InGaZnO4 (amorphous), In atom (with a share of the trapped electrons; neighbours O at 2.20, 2.20, 2.21 and 2.29 Å; nearest metal Zn at 2.64 Å; 1.67 Å from the defect) at an O vacancy (charge 0; the missing O was bonded to 1 In, 1 Ga and 2 Zn; nearest metals In at 1.7 Å, Zn at 1.9 Å, Zn at 2.1 Å, Ga at 2.6 Å and In at 3.3 Å) by DFT (r2SCAN) (remark: not checked against measurements; a learned potential made the glass; with the core hole its sign may differ) → initial-state In 1s binding-energy shift (relative to its element's mean in the defect-free film) -0.01 eV, initial-state In 1s binding-energy shift (relative to the same atom without the defect) 0.05 eV